Simulation summary

We ran r²SCAN on an O atom (bonded to 1 Ga and 2 Zn; to 1 Ga and 3 Zn without the defect; 2.60 Å from the defect) at an O vacancy (charge +2; the missing O was bonded to 1 In, 1 Ga and 2 Zn; nearest metals Zn at 2.0 Å, Zn at 2.3 Å, In at 2.6 Å, Ga at 2.6 Å and In at 3.3 Å) in amorphous In-Ga-Zn-O (In:Ga:Zn = 3:1:2) (remark: not checked against measurements; a learned potential made the glass; without the cell's charged background, about 0.2 eV higher per unit of positive charge; with the core hole its sign may differ) and found that its initial-state O 1s core-level binding energy shift relative to the O average in the defect-free film is 0.64 eV and its O 1s binding energy shift in the initial-state approximation, relative to the same atom without the defect is 0.35 eV. We ran r²SCAN on an O atom (bonded to 1 In, 1 Ga and 1 Zn; 3.21 Å from the defect) at interstitial H (charge -1; as H on metal; nearest metals In at 1.8 Å, In at 1.9 Å, Zn at 2.2 Å, Zn at 2.9 Å and Zn at 3.2 Å) in amorphous In-Ga-Zn-O (In:Ga:Zn = 1:1:2) (remark: not checked against measurements; a learned potential made the glass; usually not the lowest form at this charge; includes a lasting rearrangement of the glass; without the cell's charged background, about 0.2 eV higher per unit of positive charge; with the core hole its sign may differ) and found that its initial-state O 1s core-level binding energy shift relative to the O average in the defect-free film is -0.30 eV and its O 1s binding energy shift in the initial-state approximation, relative to the same atom without the defect is -0.11 eV. When an O atom (bonded to 1 In and 2 Ga; 2.69 Å from the defect) at an O vacancy holding two H (charge 0; as two H on metals; the missing O was bonded to 2 In, 1 Ga and 1 Zn; nearest metals Ga at 1.7 Å, Zn at 2.1 Å, In at 2.5 Å, In at 2.8 Å and Ga at 2.9 Å) in InGaZnO4 in a low-density amorphous state at 5.53 g/cm³ is calculated with r²SCAN (remark: not checked against measurements; a learned potential made the glass; with the core hole its sign may differ), the initial-state O 1s core-level binding energy shift relative to the O average in the defect-free film is 0.62 eV and the O 1s binding energy shift in the initial-state approximation, relative to the same atom without the defect is 0.14 eV. When an O atom (bonded to 3 In and 1 Ga; 3.30 Å from the defect) at an O vacancy holding one H (charge +1; as H on metal; the missing O was bonded to 1 In and 2 Ga; nearest metals Ga at 1.8 Å, Ga at 2.2 Å, In at 2.5 Å, Ga at 2.8 Å and In at 3.6 Å) in amorphous In-Ga-O with In:Ga = 1:1 is calculated with r²SCAN (remark: not checked against measurements; a learned potential made the glass; without the cell's charged background, about 0.2 eV higher per unit of positive charge; with the core hole its sign may differ), the initial-state O 1s core-level binding energy shift relative to the O average in the defect-free film is -0.36 eV and the O 1s binding energy shift in the initial-state approximation, relative to the same atom without the defect is -0.03 eV.